With DFT (r2SCAN), we obtain for Ni₂In₂Sb (space group P3̄m1, No. 164) a calculated bandgap of 0.00 eV.

Calculations on SiC (space group P3m1) (-1.5% biaxial strain in the (11-20) plane) with BEEF-vdW yield a strain energy Es of 8.226 meV atom⁻¹ and a direction-averaged in-plane stress σip (positive for tension) of -8.489 GPa.

Calculations on MgHg₂S₃ (space group P3m1, No. 156) with AM05 yield an average volume per atom of 24.8 Å³/atom.

With DFT (r2SCAN), we obtain for ordered GeS₀.₂₅Se₀.₂₅Te₀.₅ (space group R3̄m, No. 166) (at 1.5 GPa) (remark: without LO-TO splitting) an ω_max(Γ) of 215 1/cm.